HfRhGe [P-62m], +2% [0001] uniaxial strain, lateral dimensions fixed | MACE-MPA-0 (machine-learned potential) | energy relative to the unstrained cell: 4.747 meV/atom | uniaxial stress, positive in tension: 4.475 GPa
Si6C5Ge [Cm], -4.5% biaxial strain in the (010) plane | DFT-PBEsol (remark: doubtful) | energy relative to the unstrained cell: 67.12 meV/atom